[DFT (r2SCAN)] SiGeSeTe monolayer of the SnS structure type whose top side carries Si and Te and whose bottom side carries Ge and Se, fixed-lattice homogeneous switching (remark: not checked against measurements; the gap closes away from the polar form, so it's sensitive to the k-mesh): switching barrier = 286.69 meV per 4-atom cell